Calculated properties

ScAuGe (P63mc), +1% uniaxial strain along [11-20], other dimensions held by MACE-MPA-0 (machine-learned potential) => strain energy 0.916 meV/atom, applied uniaxial stress (σ > 0 for tension) 1.534 GPa
AuCs2As (Cmcm, #63), (001) biaxial strain, ε_∥ = +1.5%, ε_⊥ = 0 by LDA (remark: doubtful: it relaxed to a cell whose proportions differ from the given one's by over 8%) => strain energy 3.202 meV/atom, mean in-plane stress σ_∥ (positive = tensile) 1.018 GPa
Be2LiNaSb2 (P-3m1, #164), +3.6% strain applied along the [11-20] axis by AM05 => strain energy 7.081 meV/atom, applied uniaxial stress (σ > 0 for tension) 3.210 GPa
rock-salt ZnO, +1.5% strain applied along the [001] axis by PET-OMat-S+D3(BJ) (machine-learned potential) => strain energy 0.776 meV/atom, applied uniaxial stress (σ > 0 for tension) 1.700 GPa
delafossite InCuO2 (R-3m, #166), shear strain of +2.4% between the [11-20] and [1-100] directions by PET-MAD-S 1.6 (machine-learned potential) => strain energy 1.174 meV/atom, shear stress component 1.174 GPa
Te2O3F2 (P-1), +2% biaxial strain in the (001) plane, other dimensions held by r2SCAN+D3(BJ) => strain energy 2.627 meV/atom, mean in-plane stress σ_∥ (positive = tensile) 1.367 GPa
AuK3CsCl3 (Pm-3m, #221), (111) biaxial strain, ε_∥ = +3%, ε_⊥ = 0 by PBEsol => strain energy 6.188 meV/atom, mean in-plane stress σ_∥ (positive = tensile) 0.878 GPa
orthorhombic BaSi2 (Pnma, #62), uniaxial ε_[010] = -3%, ε_⊥ = 0 by PBEsol => strain energy 5.586 meV/atom, applied uniaxial stress (σ > 0 for tension) -2.204 GPa
Zn5MgO6 (P-3m1, #164), +1% strain applied along the [0001] axis by r2SCAN+D4 => strain energy 0.791 meV/atom, applied uniaxial stress (σ > 0 for tension) 2.669 GPa
SrCu2O2 (I41/amd), -1% uniaxial strain along [001] by optB86b-vdW => strain energy 0.651 meV/atom, applied uniaxial stress (σ > 0 for tension) -1.429 GPa
Ca2Sn3O8 (C2/m), -2% uniaxial strain along [010] by r2SCAN => strain energy 3.250 meV/atom, applied uniaxial stress (σ > 0 for tension) -3.786 GPa
SnPb2SSe2 (P-3m1, #164), biaxial ε_∥ = -2%, (10-10) plane by PET-MAD-S 1.6 (machine-learned potential) => strain energy 5.038 meV/atom, mean in-plane stress σ_∥ (positive = tensile) -1.492 GPa
ε-InAu3, biaxial ε_∥ = +1.5%, (001) plane by HSE12s (remark: doubtful) => strain energy 3.829 meV/atom
HfBa2S2Se2 (I4/mmm, #139), biaxial ε_∥ = +2.4%, (001) plane by PET-OMat-S (machine-learned potential) => strain energy 12.19 meV/atom, mean in-plane stress σ_∥ (positive = tensile) 2.631 GPa
Ca2BaSeO6 (R-3, #148), biaxial ε_∥ = -1%, (0001) plane by PET-OMat-S (machine-learned potential) => strain energy 2.107 meV/atom, mean in-plane stress σ_∥ (positive = tensile) -2.312 GPa
NiCu4 (I4/m), +1.2% biaxial strain in the (001) plane by PET-OMAD-S (machine-learned potential) => strain energy 1.289 meV/atom, mean in-plane stress σ_∥ (positive = tensile) 1.477 GPa